Simulation summary

We ran r2SCAN+U and HSE06 on Ba2ClCo2F7 (#11) and found that its wavenumber of the most intense infrared band is 433 cm^-1, its absolute infrared intensity of the most intense band is 364 km/mol, its combined IR intensity of all vibrational modes is 2630 km/mol and its highest longitudinal-optic (LO) polar mode frequency is 511 cm^-1.

We ran r2SCAN+rVV10 and r2SCAN on Se4TeZr (#10) and found that its wavenumber of the most intense infrared band is 96 cm^-1, its absolute infrared intensity of the most intense band is 1499 km/mol, its combined IR intensity of all vibrational modes is 4212 km/mol and its highest longitudinal-optic (LO) polar mode frequency is 246 cm^-1.

We ran r2SCAN+U and HSE06 on the copper nickel oxide CuNi9O10 (#2) and found that its wavenumber of the most intense infrared band is 389 cm^-1, its absolute infrared intensity of the most intense band is 3387 km/mol, its combined IR intensity of all vibrational modes is 11201 km/mol and its highest longitudinal-optic (LO) polar mode frequency is 604 cm^-1.

We ran r2SCAN+rVV10 and r2SCAN on the yttrium indium sulfide YInS2 (#160) and found that its wavenumber of the most intense infrared band is 192 cm^-1, its absolute infrared intensity of the most intense band is 1183 km/mol, its combined IR intensity of all vibrational modes is 2523 km/mol and its highest longitudinal-optic (LO) polar mode frequency is 312 cm^-1.

When the iron tantalum fluoride FeTa2F12 (#2) is calculated with r2SCAN+U+rVV10 and HSE06, the wavenumber of the most intense infrared band is 555 cm^-1, the absolute infrared intensity of the most intense band is 939 km/mol, the combined IR intensity of all vibrational modes is 4212 km/mol and the highest longitudinal-optic (LO) polar mode frequency is 741 cm^-1.

We ran r2SCAN on BaS2O7 (P-1) and found that its wavenumber of the most intense infrared band is 1286 cm^-1, its absolute infrared intensity of the most intense band is 1067 km/mol, its combined IR intensity of all vibrational modes is 5223 km/mol and its highest longitudinal-optic (LO) polar mode frequency is 1348 cm^-1.

When Ca2V3O8 (P63) is calculated with r2SCAN+U and HSE06, the wavenumber of the most intense infrared band is 284 cm^-1, the absolute infrared intensity of the most intense band is 2467 km/mol, the combined IR intensity of all vibrational modes is 15656 km/mol and the highest longitudinal-optic (LO) polar mode frequency is 788 cm^-1.

We ran r2SCAN+U and HSE06 on Y3WO7 (C2221) and found that its wavenumber of the most intense infrared band is 280 cm^-1, its absolute infrared intensity of the most intense band is 2224 km/mol, its combined IR intensity of all vibrational modes is 12147 km/mol and its highest longitudinal-optic (LO) polar mode frequency is 836 cm^-1.

We ran PBEsol+U on wolframite-type NiMoO4 (P2/c) and found that its wavenumber of the most intense infrared band is 553 cm^-1, its absolute infrared intensity of the most intense band is 1784 km/mol, its combined IR intensity of all vibrational modes is 6978 km/mol and its highest longitudinal-optic (LO) polar mode frequency is 873 cm^-1.

When Mg4OSb2 (#139) is calculated with r2SCAN, the wavenumber of the most intense infrared band is 348 cm^-1, the absolute infrared intensity of the most intense band is 1721 km/mol, the combined IR intensity of all vibrational modes is 5930 km/mol and the highest longitudinal-optic (LO) polar mode frequency is 429 cm^-1.

We ran r2SCAN+rVV10 and r2SCAN on the strontium magnesium arsenide Sr2Mg2As3 (#12) and found that its wavenumber of the most intense infrared band is 256 cm^-1, its absolute infrared intensity of the most intense band is 405 km/mol, its combined IR intensity of all vibrational modes is 1967 km/mol and its highest longitudinal-optic (LO) polar mode frequency is 316 cm^-1.

We ran r2SCAN on the gallium titanium oxide Ga4TiO8 (#12) and found that its wavenumber of the most intense infrared band is 516 cm^-1, its absolute infrared intensity of the most intense band is 2167 km/mol, its combined IR intensity of all vibrational modes is 12289 km/mol and its highest longitudinal-optic (LO) polar mode frequency is 805 cm^-1.

When indium monosulfide (#187) is calculated with r2SCAN+rVV10 and r2SCAN, the wavenumber of the most intense infrared band is 256 cm^-1, the absolute infrared intensity of the most intense band is 441 km/mol, the combined IR intensity of all vibrational modes is 521 km/mol and the highest longitudinal-optic (LO) polar mode frequency is 316 cm^-1.

When the magnesium gallium aluminum oxide MgGaAlO4 (#91) is calculated with r2SCAN, the wavenumber of the most intense infrared band is 428 cm^-1, the absolute infrared intensity of the most intense band is 1048 km/mol, the combined IR intensity of all vibrational modes is 4770 km/mol and the highest longitudinal-optic (LO) polar mode frequency is 834 cm^-1.

We ran r2SCAN on Ca5NbN5 (Cm) and found that its wavenumber of the most intense infrared band is 575 cm^-1, its absolute infrared intensity of the most intense band is 1708 km/mol, its combined IR intensity of all vibrational modes is 11602 km/mol and its highest longitudinal-optic (LO) polar mode frequency is 821 cm^-1.

We ran r2SCAN on yttrium(III) sulfate (#167) and found that its wavenumber of the most intense infrared band is 1117 cm^-1, its absolute infrared intensity of the most intense band is 8131 km/mol, its combined IR intensity of all vibrational modes is 15009 km/mol and its highest longitudinal-optic (LO) polar mode frequency is 1273 cm^-1.

We ran r2SCAN on the niobium tungsten oxide Nb12WO33 (#5) and found that its wavenumber of the most intense infrared band is 737 cm^-1, its absolute infrared intensity of the most intense band is 14228 km/mol, its combined IR intensity of all vibrational modes is 106592 km/mol and its highest longitudinal-optic (LO) polar mode frequency is 1008 cm^-1.

We ran r2SCAN+U and HSE06 on Fe2NiO8P2 (#14) and found that its wavenumber of the most intense infrared band is 1043 cm^-1, its absolute infrared intensity of the most intense band is 1843 km/mol, its combined IR intensity of all vibrational modes is 8161 km/mol and its highest longitudinal-optic (LO) polar mode frequency is 1155 cm^-1.

When sodium cadmium sulfate (#15) is calculated with r2SCAN, the wavenumber of the most intense infrared band is 1103 cm^-1, the absolute infrared intensity of the most intense band is 1718 km/mol, the combined IR intensity of all vibrational modes is 6543 km/mol and the highest longitudinal-optic (LO) polar mode frequency is 1215 cm^-1.

We ran r2SCAN+U and HSE06 on monoclinic ferric arsenate and found that its wavenumber of the most intense infrared band is 835 cm^-1, its absolute infrared intensity of the most intense band is 982 km/mol, its combined IR intensity of all vibrational modes is 5205 km/mol and its highest longitudinal-optic (LO) polar mode frequency is 990 cm^-1.

When KGd(CO3)2 (C2/c) is calculated with r2SCAN and HSE06, the wavenumber of the most intense infrared band is 1518 cm^-1, the absolute infrared intensity of the most intense band is 2907 km/mol, the combined IR intensity of all vibrational modes is 8406 km/mol and the highest longitudinal-optic (LO) polar mode frequency is 1650 cm^-1.

When zinc hexafluorotitanate (#148) is calculated with r2SCAN, the wavenumber of the most intense infrared band is 542 cm^-1, the absolute infrared intensity of the most intense band is 1822 km/mol, the combined IR intensity of all vibrational modes is 3768 km/mol and the highest longitudinal-optic (LO) polar mode frequency is 716 cm^-1.

We ran r2SCAN on Pr5As2O10Cl (C2/m) and found that its wavenumber of the most intense infrared band is 612 cm^-1, its absolute infrared intensity of the most intense band is 1790 km/mol, its combined IR intensity of all vibrational modes is 13997 km/mol and its highest longitudinal-optic (LO) polar mode frequency is 763 cm^-1.

When Bi2ClInS4 (#12) is calculated with r2SCAN+rVV10 and r2SCAN, the wavenumber of the most intense infrared band is 169 cm^-1, the absolute infrared intensity of the most intense band is 1153 km/mol, the combined IR intensity of all vibrational modes is 4729 km/mol and the highest longitudinal-optic (LO) polar mode frequency is 295 cm^-1.

We ran r2SCAN on A-type promethium(III) oxide and found that its wavenumber of the most intense infrared band is 208 cm^-1, its absolute infrared intensity of the most intense band is 1769 km/mol, its combined IR intensity of all vibrational modes is 4323 km/mol and its highest longitudinal-optic (LO) polar mode frequency is 599 cm^-1.

We ran r2SCAN on barium metatantalate (#162) and found that its wavenumber of the most intense infrared band is 422 cm^-1, its absolute infrared intensity of the most intense band is 4362 km/mol, its combined IR intensity of all vibrational modes is 9165 km/mol and its highest longitudinal-optic (LO) polar mode frequency is 702 cm^-1.

We ran r2SCAN+U and HSE06 on Zn2VO4 (C2/m) and found that its wavenumber of the most intense infrared band is 286 cm^-1, its absolute infrared intensity of the most intense band is 2596 km/mol, its combined IR intensity of all vibrational modes is 8152 km/mol and its highest longitudinal-optic (LO) polar mode frequency is 808 cm^-1.

When Bi2ClHoO4 (#123) is calculated with r2SCAN, the wavenumber of the most intense infrared band is 277 cm^-1, the absolute infrared intensity of the most intense band is 4083 km/mol, the combined IR intensity of all vibrational modes is 6726 km/mol and the highest longitudinal-optic (LO) polar mode frequency is 555 cm^-1.

We ran r2SCAN+rVV10 and r2SCAN on BaIn2S2Te2 (#66) and found that its wavenumber of the most intense infrared band is 239 cm^-1, its absolute infrared intensity of the most intense band is 509 km/mol, its combined IR intensity of all vibrational modes is 1790 km/mol and its highest longitudinal-optic (LO) polar mode frequency is 311 cm^-1.

When As2FeLiO7 (#5) is calculated with r2SCAN+U and HSE06, the wavenumber of the most intense infrared band is 815 cm^-1, the absolute infrared intensity of the most intense band is 1642 km/mol, the combined IR intensity of all vibrational modes is 8756 km/mol and the highest longitudinal-optic (LO) polar mode frequency is 999 cm^-1.

When LaSc3S6 (P21/m) is calculated with r2SCAN, the wavenumber of the most intense infrared band is 261 cm^-1, the absolute infrared intensity of the most intense band is 950 km/mol, the combined IR intensity of all vibrational modes is 7390 km/mol and the highest longitudinal-optic (LO) polar mode frequency is 392 cm^-1.

When calcium tantalum oxynitride (#26) is calculated with r2SCAN, the wavenumber of the most intense infrared band is 707 cm^-1, the absolute infrared intensity of the most intense band is 1749 km/mol, the combined IR intensity of all vibrational modes is 10141 km/mol and the highest longitudinal-optic (LO) polar mode frequency is 1009 cm^-1.